Computed values

DFT (r2SCAN) gives Cs2LiScBr6 (R-3m) a volume of 32.7 Å³/atom. DFT (r2SCAN) gives orthorhombic Fr₅Cu₄O₉ (francium copper oxide) (Immm) an energy of formation of -1.05 eV/atom. r2SCAN+D4 predicts that trigonal MoTe₂ (molybdenum ditelluride) (P31m) has a calculated band gap of 0.38 eV. Experiment gives MoTe2 (2H, P63/mmc) a band gap of 1.0 eV. r2SCANh predicts that monoclinic RbMg₈Se₈Br (Pm) has a calculated band gap of 3.82 eV. DFT (r2SCAN) gives Li2PbO3 (C2/c) an energy of formation of -1.57 eV/atom. DFT (PBE) predicts that cubic Lu-Ir-Zn compound LuIrZn₂ (Fm-3m) has a calculated band gap of 0.00 eV. DFT (r2SCAN) predicts that MnSnS2 (P4/nmm) has an energy of formation of -0.71 eV/atom. hybrid DFT (HSE06) gives trigonal KTlTeCl₆ (P312) a calculated least direct gap of 3.34 eV. DFT (r2SCAN) gives rhombohedral Ir-Zn compound IrZn (R-3m) a volume of 14.0 Å³/atom. hybrid DFT (HSE06) predicts that MnCr2O6 (P42/mnm) has a band gap by HSE06 of 0.72 eV. r2SCAN+U+rVV10 predicts that cubic MnC₂O₅ (Fd-3m) has a volume of 8.4 Å³/atom. r2SCAN+rVV10 gives orthorhombic HgIn₂SeS₃ (Ima2) a net moment of 0.00 μB/atom.